Computed values

hydroxylated monoclinic HfO2(-111), with 2.3 terminal OH and 2.3 bridging OH per nm², C atom (bonded to 2 H, N and C; one of 8 alike) of intact adsorbed Hf(NEt2)4, coverage 0.57 per nm²
functional: r²SCAN+rVV10
remark: at best metastable, as a reacted form is lower
C–H bond length: 1.10 angstrom
C–N bond length: 1.45 angstrom
C–C bond length: 1.53 angstrom
height above the topmost non-hydrogen atom of the adsorbate-free surface: 2.5 angstrom

the gas-phase abstraction Ti(N(CH3)2)2Cl2 + SiH3 → Ti(N(CH3)2)2Cl + SiH3Cl
functional: PBE0-D3(BJ)//ωB97X-D3(BJ)
remark: the same calculation in ωB97M-V missed its lab check on transition metals' reaction enthalpies
enthalpy change of the reaction at 298 K: -15.6 kJ/mol

Co [Fm3̄m], atomic chlorine adsorbed on the (111) surface, (1×1) (332) vicinal, B step (close-packed, triangular microfacet), w = 11.3 Å, step-site Cl with 1 + 1 Co neighbours (edge + terrace), Cl spacing along the step 7.3 Å
functional: DFT-PBEsol
local magnetic moment on Cl: 0.1 μ_B

amorphous GaZnO_x (Ga/Zn = 2/1), Zn atom (bonded to 4 O; to 5 O without the defect; 2.37 Å from the defect) at an O vacancy holding one H (charge +1; as H on metal; the missing O was bonded to 2 Ga and 1 Zn; nearest metals Ga at 1.6 Å, Zn at 2.4 Å, Ga at 2.4 Å, Ga at 3.1 Å and Ga at 3.1 Å)
functional: LAK on r²SCAN geometries
remark: such values missed their lab check; a learned potential made the glass
zinc-67 quadrupolar coupling C_Q: 19.8 MHz

Mo_W in free-standing monolayer 2H-WS₂ under 4% biaxial tensile strain
functional: DFT-HSE06
remark: a lower bound, as the guest's own compounds aren't counted; not checked against measurements
E_form of the neutral defect, W-rich, Mo reference: bcc bulk: -0.20 eV
E_form of the neutral defect, S-rich, Mo reference: bcc bulk: -2.79 eV

clean InN (101̄0), reaction N2H4(g) → N2H3* + H* (dissociative adsorption; N2H3 goes to the In atom and H to the N atom) at two top atoms that face each other across a trough (bare In and bare N), cell cross-section 1.61 nm² parallel to the surface
functional: rev-vdW-DF2//r²SCAN+rVV10
remark: not checked against measurements
precursor-state adsorption energy before reaction (negative = bound): -1.74 eV
reaction energy ΔE, separated reactants → product: -2.19 eV

θ-Al₂O₃, substitutional N on the O site complexed with substitutional Si on the Al site, C1-symmetric defect at the 3-fold O site, q = +1
functional: HSE06 at r²SCAN's lattice
average distance between the defect Si atom and 3 neighboring O atoms: 1.648 angstrom
N–Si bond length at the defect: 1.720 angstrom

CaF₂(111), reaction CaI* + F* + SiI4(g) → CaI2* + SiFI3(g) at a top Ca atom (originally bonded to 7 F), simulation cell with a 1.52 nm² cross-section parallel to the surface
functional: HSE06-D3(BJ)//r²SCAN+rVV10
remark: not checked against measurements; a state may be metastable
reaction energy of the ligand's uptake: -0.65 eV

amorphous InGaZnO_x (In/Ga/Zn molar ratio 2/1/2), O atom (bonded to 4 In at 2.16 to 2.26 Å), quenched structure 5, no defects
functional: DFT-r2SCAN
remark: such values missed their lab check; a learned potential made the glass; the sign means little, as η is near 1
¹⁷O C_Q: -2.72 MHz
quadrupolar asymmetry parameter ηQ: 0.91

the reaction Rh(PF3)* → Rh* + PF3* on Al/Rh-terminated RhAl(110) precovered with 4.0 Al(CH3) per nm², 1.01 nm² cell
functional: RPBE//rev-vdW-DF2
forward barrier Ea,fwd, referenced to the adsorbed reactant: 1.08 eV
reverse barrier referenced to the products adsorbed separately: 1.25 eV
coverage-induced shift of the transition-state energy from its clean-surface value, both relative to the gas phase: -0.92 eV

gas-phase reaction MoO₂Br₂ + CH₃CH₂OH → MoO₂(CH₃CH₂O)Br + HBr
functional: transition-state theory with Eckart tunneling on r²SCAN-D4//ωB97X-D3(BJ)
remark: the same calculation in ωB97M-V missed its lab check on rates
log₁₀ of the second-order rate constant (cm³ molecule⁻¹ s⁻¹) in the infinite-pressure limit at 100 °C: -17.3
log₁₀ of the second-order rate constant (cm³ molecule⁻¹ s⁻¹) in the infinite-pressure limit at 200 °C: -16.9
log₁₀ of the second-order rate constant (cm³ molecule⁻¹ s⁻¹) in the infinite-pressure limit at 300 °C: -16.5
log₁₀ of the second-order rate constant (cm³ molecule⁻¹ s⁻¹) in the infinite-pressure limit at 400 °C: -16.3

the reaction MoO2(acac)2* → MoO2(CH3C(O)CHC(CH2)O)(acac)* + H* on Mo(321), acac: acetylacetonate
functional: r²SCAN+rVV10//rev-vdW-DF2
remark: the same calculation in rev-vdW-DF2 missed its lab check; the barrier may be far too high, as the path may not begin at the reactant's lowest pose
forward barrier Ea,fwd, referenced to the adsorbed reactant: 0.50 eV

van der Waals bilayer of WSSe in AbA BcB registry with the Se sides of its two Se-W-S layers facing each other, with -2% biaxial strain applied, stacking notation starts at the bottom, capitals mark anions
functional: r²SCAN+rVV10
remark: not checked against measurements
absolute K-point VBM position (referenced to the vacuum above): -5.955 eV
share of the VBM partial charge density in layer 1 from the bottom: 1 %
share of the VBM partial charge density in layer 2 from the bottom: 99 %
CBM energy at 0.53 of the distance from Γ to K, referenced to the top-surface vacuum level: -4.284 eV
contribution of layer 1 from the bottom to the conduction band minimum: 55 %
contribution of layer 2 from the bottom to the conduction band minimum: 45 %

gaseous GeCl2(OiPr), name: dichloro(isopropoxo)germanium
functional: binary-encounter-Bethe (BEB) theory on G0W0 levels//ωB97X-D3(BJ)
remark: not checked against measurements
70 eV total electron ionisation (EI) cross-section: 20.2 Å²
100 eV total electron ionisation (EI) cross-section: 19.5 Å²
200 eV total electron ionisation (EI) cross-section: 15.3 Å²
500 eV total electron ionisation (EI) cross-section: 8.88 Å²
1000 eV total electron ionisation (EI) cross-section: 5.35 Å²

Co substituting for Al at the Σ9 (221)[1-10] symmetric tilt grain boundary in CsCl-type NiAl, 4.06 solute atoms per nm²
functional: DFT (LDA)
remark: a lower structure may exist
m_Co, magnetic moment of the Co solute: 1.03 μ_B

Pd at the coincidence interface of Mo(110) with Ru(0001), substituting on the most open Mo site, one solute atom per 1.05 nm², matched at 15:16 surface cells, rotated by 24.7°, Ru strained by 3% and 0.9%
functional: DFT-r2SCAN
remark: not checked against measurements; an idealized interface, with no sites tried inside the Ru
segregation energy relative to a substitutional site in bulk Mo (negative = favorable segregation): -0.62 eV

V_S–H pair near the amorphous HfO₂/1L MoS₂ heterointerface, within 1L MoS₂, 1.5 Å away from interface no. 1
functional: HISS
remark: one site in one model; not checked against measurements
energy released on binding a free H atom, with the defect in charge state -2 both before and after: 2.26 eV

amorphous InGaZnO_x (In/Ga/Zn molar ratio 2/1/3), In atom (bonded to 6 O; 3.79 Å from the defect) at an O vacancy holding one H (charge -1; as H on metal; the missing O was bonded to 1 In, 1 Ga and 1 Zn; nearest metals Zn at 1.7 Å, Ga at 1.7 Å, In at 2.3 Å, In at 2.8 Å and Zn at 3.2 Å)
functional: DFT-r2SCAN
remark: not checked against measurements; a learned potential made the glass; it may ionize in a larger cell; metals trap two of the electrons, and in HSE06 such forms are almost never as stable as charge +1; without the cell's charged background, about 0.2 eV higher per unit of positive charge; with the core hole its sign may differ
In 1s XPS binding energy shift (initial-state approximation) referenced to the mean of all In sites in the defect-free film: 0.02 eV
In 1s BE shift (initial state only, same atom, defective minus pristine): -0.06 eV

(Li, Si) co-doped layered hexagonal GaN with 4.17% Li and 8.33% Si on the cation sites, layers held flat, 0 GPa, Ga₄₂Si₄Li₂N₄₈ quasirandom supercell, single configuration
functional: HSE06 on r²SCAN+rVV10 geometries
remark: this method missed its lab check
calculated band gap (counting any defect levels): 2.67 eV

S/Cu(110) at a coverage of 8.4 atoms/nm², recoil ejection of S from the surface, T = 0 K, cell area A = 0.72 nm², outward recoil ⊥ surface, outermost S bound to 4 substrate Cu atoms
functional: RPBE on r²SCAN geometries
remark: the same calculation in r2SCAN missed its lab check on differences between elements' cohesive energies
neutral S removal energy at frozen geometry: 4.09 eV

RuOF₄* → RuOF₃* + F* on Ru(0001) precovered with 5.9 CH₃/nm², 1.02 nm² of surface per periodic cell
functional: harmonic transition-state theory on r²SCAN+rVV10//rev-vdW-DF2
remark: the same calculation in rev-vdW-DF2 missed its lab check on clean surfaces' barriers; the saddle has no imaginary mode on a rigid slab; may be too fast, as any rise to the separated fragments isn't counted
lg(k_fwd/s⁻¹) at 200 °C: 8.6
lg(k_fwd/s⁻¹) at 300 °C: 9.4
lg(k_fwd/s⁻¹) at 400 °C: 10.0

the gas-phase dissociative ionization e⁻ + VCl3(OSiMe3) → VCl2(OSiMe3) + Cl⁺ + 2 e⁻
functional: r²SCAN-D4//ωB97X-D3(BJ)
remark: not checked against measurements
thermodynamic threshold energy at 0 K: 16.59 eV

gas-phase ligand exchange via proton transfer Ga(C₂H₅)₃ + CH₃C(O)OH → Ga(CH₃C(O)O)(C₂H₅)₂ + C₂H₆
functional: PBE0-D3(BJ)//ωB97X-D3(BJ)
enthalpy change of the reaction at 298 K: -163.0 kJ/mol

CH₃CH(CH₂)CH₃ ligand loss from adsorbed Al(CH₃CH(CH₂)CH₃)3, Al(CH₃CH(CH₂)CH₃)3* → Al(CH₃CH(CH₂)CH₃)2* + CH₃CH(CH₂)CH₃*, on the Al-terminated RuAl(100) surface
functional: harmonic transition-state theory on RPBE//rev-vdW-DF2
remark: the reactant is unbound in this method, so this means little
lg(k_fwd/s⁻¹) at 200 °C: 9.9
lg(k_fwd/s⁻¹) at 300 °C: 10.5
lg(k_fwd/s⁻¹) at 400 °C: 11.0